Computed values

Calculations on cubic BaTiIrIn in F-43m with DFT (r2SCAN) (remark: doubtful: the gap is so narrow that the bands may be inverted) yield an average electron effective mass of 0.96 mₑ. Calculations on cubic perovskite CsTaO3 with PBEsol0 yield a computed energy gap of 3.69 eV. With r2SCAN+D3(BJ), we obtain for ZnBiI in Cmcm (+1.6% uniaxial strain along [001], other dimensions held) a mean nearest-neighbour (NN) spacing of 2.693 Å, a minimum first-shell distance around Zn of 2.690 Å and a longest Zn–neighbour distance in the first coordination sphere of 2.698 Å. With SCAN, we obtain for half-Heusler TiIrAs a volume of 16.7 Å^3/atom. With PBEsol+DMFT, we obtain for cubic RhIn2 in Fm-3m a computed energy gap of 0.00 eV. Calculations on tetragonal SrPb2Bi in P4/mmm (biaxially strained by -1.6% in the (110) plane) with sX-LDA yield a computed energy gap of 0.00 eV. Calculations on tetragonal Hf3SnO8 in I-42m (biaxially strained by +2.4% in the (001) plane) with DFT-PBEsol yield a lowest Γ-point phonon frequency excluding acoustic modes (imaginary reported as negative) of 45.50 1/cm, a mean clamped-ion dielectric constant of 5.228, a polarization-averaged long-wavelength refractive index of 2.286 and a linear birefringence (e-ray index minus o-ray index) of -0.134. Calculations on kesterite AgCuZnSnSe4 with PET-OMat-S (machine-learned potential) yield a lowest Γ-point phonon frequency excluding acoustic modes (imaginary reported as negative) of 40.75 1/cm. With DFT (LDA), we obtain for orthorhombic Ta2WGe2Si4 in C222 a ΔH_f of -0.38 eV atom⁻¹. Calculations on tetragonal Rh3Al in I4/mmm with PET-OMAD-S (machine-learned potential) yield a volume of 13.4 Å^3/atom. With DFT (LDA), we obtain for orthorhombic BaCaPd2O6 in Amm2 (remark: doubtful) an average electron effective mass of 1.38 mₑ. With hybrid DFT (HSE06), we obtain for InGaAl2P4 in Cm a computed smallest direct gap of 2.517 eV.